According to HSE, an As vacancy with added F near the interface of Al2O3 on As-terminated GaAs(001) (0.7 Å into the GaAs from interface 1, the upper As-terminated (001) face of GaAs against Al2O3) (remark: one site in one model; one charge is only metastable; its depth differs with its charge; this method missed its lab check) has an energy of the +2/0 transition level relative to the valence-band edge of GaAs of -0.20 eV and an energy of the +1/0 transition level relative to the valence-band edge of GaAs of -0.98 eV.